DFT results

DFT (r2SCAN) predicts that indium arsenate (#63) (using the InVO4 cell parameters) has an average distance from each atom to its closest neighbor of 1.760 Å and a mean bond length between the As site and its 4 nearest neighbours of 1.700 Å.
DFT (r2SCAN) predicts that ZrVW2 (#123) (using the NbVW2 cell parameters) has an average distance from each atom to its closest neighbor of 2.689 Å and a mean bond length between the Zr site and its 8 nearest neighbours of 2.814 Å.
DFT (r2SCAN) predicts that Ni2Ag2SnSb (P4mm) (on the lattice of Ag2Au2SnSb) has an average distance from each atom to its closest neighbor of 2.720 Å and a mean bond length between the Ni site and its 9 nearest neighbours of 2.921 Å.
hybrid DFT (HSE06) gives Rb4RuO4 (C2/m) (+3.38% shear strain between [100] and [010]) an average distance from each atom to its closest neighbor of 2.287 Å, a minimum first-shell distance around Ru of 1.879 Å and a longest Ru–neighbour distance in the first coordination sphere of 1.882 Å.
hybrid DFT (HSE06) gives Mg3Cd3Se5Te (#156) (-2.4% [0001] uniaxial strain, lateral dimensions fixed) an average distance from each atom to its closest neighbor of 2.600 Å, a minimum first-shell distance around Se of 2.552 Å and a longest Se–neighbour distance in the first coordination sphere of 2.642 Å.
DFT (r2SCAN) gives ordered Si0.5Ge0.5O2 (#9) (remark: doubtful: two programs disagree under PBEsol) an average distance from each atom to its closest neighbor of 1.638 Å.
DFT (PBEsol) predicts that ZrNbCO (P4/mmm) (on the lattice of ZrNbCN) has an average distance from each atom to its closest neighbor of 2.245 Å and a mean bond length between the O site and its 6 nearest neighbours of 2.252 Å.
DFT (r2SCAN) predicts that Mg3CuS3Se (#8) (using the Mg3CdS3Se cell parameters) has an average distance from each atom to its closest neighbor of 2.450 Å and a mean bond length between the Cu site and its 4 nearest neighbours of 2.421 Å.
DFT (r2SCAN) gives Ba3Lu4O9 (R32) (+1.8% shear strain between [11-20] and [1-100]) an average distance from each atom to its closest neighbor of 2.267 Å, a minimum first-shell distance around O of 2.146 Å and a longest O–neighbour distance in the first coordination sphere of 2.367 Å.
DFT (r2SCAN) predicts that KTlAgTaSe4 (#23) (using the KTlInTaSe4 cell parameters) has an average distance from each atom to its closest neighbor of 2.734 Å and a mean bond length between the Ag site and its 4 nearest neighbours of 3.074 Å.
HSE06+D3 predicts that CaMgAsI (#166) (using the CaMgSbI cell parameters) has an average distance from each atom to its closest neighbor of 2.916 Å and a mean bond length between the As site and its 7 nearest neighbours of 2.930 Å.
DFT (r2SCAN) gives Li2H4O2BrI (#25) (+1% [001] uniaxial strain, lateral dimensions fixed) an average distance from each atom to its closest neighbor of 1.507 Å, a minimum first-shell distance around Li of 2.037 Å and a longest Li–neighbour distance in the first coordination sphere of 2.055 Å.